DFT results

reaction Rh(C2H4)2(acac)* → Rh(C2H4)(acac)* + C2H4* on Rh(211), acac: acetylacetonate
functional: harmonic transition-state theory on optB88-vdW//rev-vdW-DF2
remark: the same calculation in rev-vdW-DF2 missed its lab check on barriers; DFT didn't follow the whole path
log10 of the forward rate constant in s⁻¹ at 200 °C: 10.8
log10 of the forward rate constant in s⁻¹ at 300 °C: 11.4
log10 of the forward rate constant in s⁻¹ at 400 °C: 11.7
log₁₀(k_−1/s⁻¹), reverse step, per site with θ = 1 for each reacting adsorbate, T = 300 °C: -2.4
base-10 logarithm of the reactive sticking coefficient at 300 °C: 0.0